First-principles data

crystal	space group	case	theory	E_f [eV]
Pb2Se5	P1, no. 1	neutral Pb_i, 35-atom cell, Pb-rich	SevenNet-l3i5 (machine-learned potential)	-0.11
K2SrCd2O4	C2/m, no. 12	neutral Sr_Cd, 27-atom cell, from the pure elements	PBEsol	-2.31